Calculated properties

At the r2SCAN meta-GGA level, the neutral titanium vacancy (V_{Ti}) (13-fold site) in Ti₄CoPd (#123) (simulation box of 24 atoms) shows a mean outward shift of the defect site's first shell of neighbours of -0.025 Å and a largest shift of a host atom of 0.224 Å.
At the SCAN+rVV10 level, Hf₄AlGaS (#2) shows a density of states within about 0.4 eV of the Fermi level of 0.577 states/eV per atom.
According to HSE06 hybrid DFT, a substitutional iron impurity at the cobalt site (Fe_{Co}) (9-fold site) in Y₆Co₂Zn (#71) (substitution level 1/8) (remark: doubtful: the cells may be in different spin or electronic states, so their differences needn't come from the stated change) has a substitution energy of -2.91 eV.
At the SevenNet-l3i5 (machine-learned potential) level, MoRhCo₂ (#156) shows a volume of 13.1 Å³/atom.